Computed values

According to PBEsol, at 300 K with vibrations, Heusler Ni₂ZrAl has a V(300 K) from PBEsol including phonons of 14.05 Å³ per atom.